Calculated properties

[Boltzmann equation in the hybrid HSE06] Mg2S3Zn (space group Cmc21), temperature: 300, grain: 20: mean lattice thermal conductivity at 300 K by the Boltzmann equation in HSE06 = 14.14 W/(m K), lattice thermal conductivity in its worst direction at 300 K by the Boltzmann equation in HSE06 = 12.89 W/(m K), ratio of the best direction's lattice thermal conductivity to the worst's at 300 K by the Boltzmann equation in HSE06 = 1.23, mean width of the phonons, as a share of their frequency, at 300 K by the Boltzmann equation in HSE06 = 0.88 %, share of the lattice thermal conductivity that is tunnelling between modes at 300 K by the Boltzmann equation in HSE06 = 1.20 %, mean lattice thermal conductivity in HSE06 at 300 K in grains of 20 nm = 3.71 W/(m K)
[Boltzmann equation in the hybrid HSE06] C3CoN3Sr3 (space group P63/m), temperature: 300: mean lattice thermal conductivity at 300 K by the Boltzmann equation in HSE06 = 1.85 W/(m K), lattice thermal conductivity in its worst direction at 300 K by the Boltzmann equation in HSE06 = 1.44 W/(m K), ratio of the best direction's lattice thermal conductivity to the worst's at 300 K by the Boltzmann equation in HSE06 = 1.86, mean width of the phonons, as a share of their frequency, at 300 K by the Boltzmann equation in HSE06 = 3.80 %, share of the lattice thermal conductivity that is tunnelling between modes at 300 K by the Boltzmann equation in HSE06 = 15.00 %